Formula; Space group; Case; Theory; Remark; Result
W; #229; S–vacancy complex, equilibrated vacancies, P_H₂S = P_H₂ = 1 bar, provided no compound phase forms; PBEsol on rescaled r2SCAN geometries; not checked against measurements; "log10 of the sulfur solubility (atoms per host atom) at 100 °C -30.5; log10 of the sulfur solubility (atoms per host atom) at 400 °C -17.5; log10 of the sulfur solubility (atoms per host atom) at 800 °C -11.3"
Pd; #225; sulfur interstitial, in equilibrium with S₂ at 1 bar, compound phases excluded; PBEsol on rescaled r2SCAN geometries; "not checked against measurements; run without spin, though r2SCAN would give the crystal moments; beyond the dilute limit, so only a formal value"; "log10 of the sulfur solubility (atoms per host atom) at 100 °C 1.8; log10 of the sulfur solubility (atoms per host atom) at 400 °C -1.3"